Simulation summary

crystal; space group; system; functional; remark; result
BiCaSe₂Br; C2/m; (001) in-plane biaxial strain of -0.75%; DFT (r2SCAN); -; volume 30.4 A^3/atom
HfNiGe2; Pmn21; +3% biaxial strain in the (100) plane; PET-OMAD-S (machine-learned potential); -; "strain energy 13.49 meV per atom; mean in-plane stress σ∥ (positive = tensile) 4.158 GPa"
Sn2PtSe5S; Cm; -; rev-vdW-DF2; -; volume 24.0 A^3/atom
TiSnPb₂O₆; Fm-3m; -; DFT-PBEsol; -; "harmonic mean of the directional hole effective masses 0.527 m0; Hill shear modulus 48.45 GPa; Hill-averaged Young's modulus 133.1 GPa; single-crystal elastic constant C11 296.6 GPa; single-crystal elastic constant C12 115.7 GPa"
InNiCo₂; P4/mmm; -; hybrid DFT (HSE06); without LO-TO splitting; ω_max(Γ) 241 cm^-1
Ni₂Co₂Fe₃Mn₃; P4mm; (001) in-plane biaxial strain of -0.75%; MEAM (force field); -; volume 11.6 A^3/atom
Ta₂Li₂Se₃S; P3m1; -; DFT (LDA); -; volume 16.4 A^3/atom
Mo₂WCrC₂N₂; P-3m1; -; MACE-MPA-0 (machine-learned potential); without LO-TO splitting; ω_max(Γ) 644 cm^-1
Ga₄CuIr₃La₂; P-4m2; (110) in-plane biaxial strain of -2%; DFT-PBEsol; -; "DOS within ~0.2 eV of EF 0.719 states/eV per atom; mean in-plane stress σ∥ (positive = tensile) -0.920 GPa"
TaCuF₆; P4₂/mcm; -; DFT-PBEsol; -; K0 50 GPa
Ir₆Ge₂Si; P-62m; -; AM05; -; DOS within ~0.2 eV of EF 0.627 states/eV per atom
Cu₃K₂RbP₂; R-3m; ε = +2.25% along [11-20], all other strain components zero; DFT (r2SCAN); doubtful; average electron effective mass 0.42 m0
HfCdCu₃O₆; R3m; -; DFT (r2SCAN); -; magnetic moment per atom 0.28 μB per atom
NiGeSe₂; P4/nmm; -; r²SCAN+rVV10; -; volume 21.1 A^3/atom
SnCaTeO₆; P312; +2% axial strain in the [1-100] direction; hybrid DFT (HSE06); -; "calculated minimum vertical band gap 4.799 eV; harmonic mean of the directional hole effective masses 3.691 m0; strain energy 2.943 meV per atom; applied uniaxial stress (σ > 0 for tension) 3.763 GPa"
CsBaI3; Cmcm; -; hybrid DFT (HSE06); -; formation energy per atom -1.97 eV per atom
Ga₅N₄Sb; R3m; ε_biax = +1% in the (0001) plane, all other strains zero; rev-vdW-DF2; -; calculated VBM–CBM gap 0.00 eV
Hf2NbTe6; P-31m; P-31m order with 67% unlike pairs; MS-PBEl; -; DOS within ~0.4 eV of EF 0.514 states/eV per atom
RuTa₃; P4/mmm; (001) in-plane biaxial strain of -0.75%; DFT-PBEsol; -; "DOS within ~0.2 eV of EF 0.448 states/eV per atom; average vF 5.502 10⁵ m/s; strain energy 2.439 meV per atom; mean in-plane stress σ∥ (positive = tensile) -3.144 GPa"
double perovskite barium iron molybdate; -; -; DFT (r2SCAN); -; formation energy per atom -2.63 eV per atom
SnHfO₄; Pmn2₁; +1% axial strain in the [001] direction; DFT (LDA); -; volume 12.2 A^3/atom
SnTi₄S₁₀; C2/m; (001) in-plane biaxial strain of +3.6%; PET-MAD-S 1.6+D3(BJ) (machine-learned potential); -; volume 20.9 A^3/atom
AuTi₄AsP₂; P-6m2; -; DFT-PBEsol; -; volume 16.2 A^3/atom
InTi₈; I4/mmm; -; AM05; doubtful: it includes the strain energy of another functional's geometry; formation energy per atom -0.06 eV per atom